DFT results

NbMo2Pt in P42/mmc, neutral v_{Nb}, calculated in a cell of 32 atoms
functional: r2SCAN meta-GGA
mean outward NN displacement Δr around the defect: -0.062 Å
max. displacement of host atoms: 0.188 Å

Y8Si3Te3Se in R-3m, neutral v_{Si}, calculated in a cell of 30 atoms
functional: r2SCAN meta-GGA
mean outward NN displacement Δr around the defect: 0.027 Å
max. displacement of host atoms: 0.052 Å

MgIrZn in C2/m, neutral Zn_{Mg}, calculated in a cell of 36 atoms
functional: r2SCAN meta-GGA
mean outward NN displacement Δr around the defect: -0.015 Å
max. displacement of host atoms: 0.055 Å

CaZnSbH in P3m1, neutral Zn-on-Ca antisite, 36-atom cell
functional: r2SCAN meta-GGA
mean outward NN displacement Δr around the defect: 0.288 Å
max. displacement of host atoms: 0.289 Å

PbCdSnTe3 in P1, neutral Pb_{Te} (next to 3 Cd, 2 Pb and 1 Sn), calculated in a cell of 36 atoms
functional: DFT (PBEsol)
mean outward NN displacement Δr around the defect: 0.003 Å
max. displacement of host atoms: 0.237 Å

La2Rh3Ge in P63/mmc, neutral v_{Rh}, calculated in a cell of 36 atoms
functional: r2SCAN meta-GGA
mean outward NN displacement Δr around the defect: -0.002 Å
max. displacement of host atoms: 0.172 Å

Zr3PtNiAuZn3 in P3, neutral Au_{Zn}, calculated in a cell of 27 atoms
functional: r2SCAN meta-GGA
mean outward NN displacement Δr around the defect: 0.037 Å
max. displacement of host atoms: 0.128 Å

In5Ga3Te4Se4 in Cm, neutral In vacancy (site 5 of 5), 48-atom cell
functional: r2SCAN+D3(BJ)
mean outward NN displacement Δr around the defect: 0.136 Å
max. displacement of host atoms: 0.520 Å

NbZn2Al in P4/mmm, neutral v_{Nb}, calculated in a cell of 32 atoms
functional: r2SCAN meta-GGA
mean outward NN displacement Δr around the defect: -0.057 Å
max. displacement of host atoms: 0.083 Å

Ge4SeTe3 in Pm, neutral Se_{Te} (site 1 of 2), calculated in a cell of 32 atoms
functional: r2SCAN meta-GGA
mean outward NN displacement Δr around the defect: -0.053 Å
max. displacement of host atoms: 0.137 Å

Mg2V2O7 in C2/m, neutral Va_{O} (2-fold site), calculated in a cell of 33 atoms
functional: HSE06 hybrid DFT
mean outward NN displacement Δr around the defect: 0.440 Å
max. displacement of host atoms: 0.449 Å

WTi2Si2C5 in R3m, neutral Si vacancy (site 1 of 2), 40-atom cell
functional: r2SCAN meta-GGA
mean outward NN displacement Δr around the defect: 0.300 Å
max. displacement of host atoms: 0.331 Å

Hg2Zn2Se3Te in P-4m2, neutral Zn_{Se} (next to 4 Zn), calculated in a cell of 32 atoms
functional: r2SCAN meta-GGA
mean outward NN displacement Δr around the defect: 0.064 Å
max. displacement of host atoms: 0.118 Å

Zr2WMo3 in R-3m, neutral W_{Zr}, calculated in a cell of 24 atoms
functional: r2SCAN meta-GGA
mean outward NN displacement Δr around the defect: -0.022 Å
max. displacement of host atoms: 0.034 Å

Pd3AgCu2 in P-3m1, neutral v_{Ag}, calculated in a cell of 54 atoms
functional: r2SCAN meta-GGA
mean outward NN displacement Δr around the defect: -0.039 Å
max. displacement of host atoms: 0.058 Å

Bi2Sb2SeTe5 in C2/m, neutral Sb_{Te} (next to 3 Bi), calculated in a cell of 40 atoms
functional: rVV10
mean outward NN displacement Δr around the defect: -0.106 Å
max. displacement of host atoms: 0.118 Å

MgLa12Al3 in P4/mmm, neutral v_{La} (site 4 of 5), calculated in a cell of 32 atoms
functional: r2SCAN meta-GGA
mean outward NN displacement Δr around the defect: -0.059 Å
max. displacement of host atoms: 0.343 Å

Rb4IrO4 in C2/m, neutral v_{O}, calculated in a cell of 36 atoms
functional: r2SCAN meta-GGA
mean outward NN displacement Δr around the defect: 0.405 Å
max. displacement of host atoms: 0.557 Å

YPt2B2C in I4/mmm, neutral v_{C}, calculated in a cell of 30 atoms
functional: r2SCAN meta-GGA
mean outward NN displacement Δr around the defect: 0.074 Å
max. displacement of host atoms: 0.100 Å

Sn3Ge4Si5 in Pm, neutral v_{Si} (site 5 of 5), calculated in a cell of 24 atoms
functional: r2SCAN meta-GGA
mean outward NN displacement Δr around the defect: -0.572 Å
max. displacement of host atoms: 2.168 Å

Ti5Ge3O in P63/mcm, neutral v_{O}, calculated in a cell of 36 atoms
functional: r2SCAN meta-GGA
mean outward NN displacement Δr around the defect: 0.034 Å
max. displacement of host atoms: 0.079 Å

TaNbWSi6 in Fmm2, neutral W_{Si} (next to 1 Nb, 5 Si, 3 Ta and 1 W), calculated in a cell of 27 atoms
functional: r2SCAN meta-GGA
mean outward NN displacement Δr around the defect: 0.023 Å
max. displacement of host atoms: 0.143 Å

Zr3TiAs4 in P3m1, neutral v_{Zr} (site 2 of 3), calculated in a cell of 32 atoms
functional: r2SCAN meta-GGA
mean outward NN displacement Δr around the defect: -0.062 Å
max. displacement of host atoms: 0.109 Å

HfPdSi in P21/m, neutral Pd vacancy (next to 5 Hf, 3 Pd and 4 Si), 36-atom cell
functional: r2SCAN meta-GGA
mean outward NN displacement Δr around the defect: -0.030 Å
max. displacement of host atoms: 0.095 Å